First-principles data

In4AlBPAs5 [Cm] | PET-MAD-S 1.6 (machine-learned potential) | ΔEf: -0.24 eV atom⁻¹
GeBiSb3S7 [P3m1] | r2SCAN+rVV10 | ΔEf: -0.33 eV atom⁻¹
Ti2NbAl5 [Pmm2] | revTPSS (remark: doubtful: it includes the strain energy of another functional's geometry) | ΔEf: -0.40 eV atom⁻¹
WMoN2I2 [P-6m2] | vdW-DF-cx | ΔEf: 0.12 eV atom⁻¹
Sn2GeC [P3m1] | PET-OMAD-S (machine-learned potential) | ΔEf: 0.63 eV atom⁻¹
IrNiGe2 [Pmn21] | revPBE (remark: doubtful: it includes the strain energy of another functional's geometry) | ΔEf: -0.30 eV atom⁻¹
NaBiRu2O6 [P4/mmm] | revPBE (remark: doubtful: it includes the strain energy of another functional's geometry) | ΔEf: -0.89 eV atom⁻¹
Na2SrSiS4 [P-421m] | PET-MAD-S 1.6 (machine-learned potential) | ΔEf: -1.44 eV atom⁻¹
Sc4In3N7 [R-3m], R-3m chemical order, 29% hetero-pairs | DFT (PBEsol) | ΔEf: -1.31 eV atom⁻¹
HfSn3Te8 [R-3m] | WC | ΔEf: -0.26 eV atom⁻¹
TiNb2Si6 [C222] | DFT-LDA | ΔEf: -0.67 eV atom⁻¹
LiFeP [P4/nmm] | r2SCAN meta-GGA | ΔEf: -0.56 eV atom⁻¹
GeVCSn [P3m1] | rev-vdW-DF2 | ΔEf: 0.37 eV atom⁻¹
NbWMo2Se8 [P-6m2] | r2SCAN meta-GGA (remark: doubtful: it includes the strain energy of another functional's geometry) | ΔEf: -0.75 eV atom⁻¹
HfZr2TiO8 [Pmm2] | DFT (PBE) (remark: doubtful: it includes the strain energy of another functional's geometry) | ΔEf: -3.28 eV atom⁻¹
La2InAl2Sb [Imm2] | DFT (PBEsol) | ΔEf: -0.58 eV atom⁻¹
Sc4AlN5 [R-3m] | SevenNet-l3i5 (machine-learned potential) | ΔEf: -1.76 eV atom⁻¹
SrZrO3 (strontium zirconate) [Amm2] | DFT (PBE) | ΔEf: -3.26 eV atom⁻¹ [experimental value: SrZrO3 (Pnma): formation enthalpy = -1767.3 kJ/mol, or -3.6634 eV/atom (298 K)]
O3-nickel dioxide, initial symmetry R-3m | vdW-DF2 | ΔEf: -0.91 eV atom⁻¹
HgPb2TeO6 [Fm-3m] | DFT (PBEsol) | ΔEf: -0.91 eV atom⁻¹
Sn3Ge3Si2 [P3m1] | DFT (PBEsol) | ΔEf: 0.09 eV atom⁻¹
MgZnSi [P-6m2] | PET-MAD-S 1.6 (machine-learned potential) (remark: doubtful: it relaxed to a cell whose proportions differ from the given one's by over 8%) | ΔEf: 0.02 eV atom⁻¹
Cu3PBi [Pmm2] | DFT (PBE) | ΔEf: 0.23 eV atom⁻¹
WReS4 [P-6m2] | optB88-vdW (remark: doubtful: it includes the strain energy of another functional's geometry) | ΔEf: -0.73 eV atom⁻¹
TlBiSe2 [R-3m] | vdW-DF-cx | ΔEf: -0.49 eV atom⁻¹
CdZn4S5 [R3m] | BLYP | ΔEf: -0.87 eV atom⁻¹
SrAl2ZrO6 [R32] | SevenNet-0+D3(BJ) (machine-learned potential) | ΔEf: -3.13 eV atom⁻¹
Sr4Cr6TeO16 [C2] | PBE+U | ΔEf: -2.27 eV atom⁻¹
RuSi [Fm-3m] | DFT-LDA | ΔEf: 0.03 eV atom⁻¹ [experimental value: RuSi (phase not stated): formation enthalpy = -67 kJ/mol (298 K)]
InGa5As5Sb [P3m1] | DFT-LDA | ΔEf: -0.22 eV atom⁻¹
CoMnV2O7 [C2] | DFT-LDA | ΔEf: -2.30 eV atom⁻¹
Re2WTaTe8 [Pm] | PET-OMat-S (machine-learned potential) (remark: doubtful: it includes the strain energy of another functional's geometry) | ΔEf: -0.11 eV atom⁻¹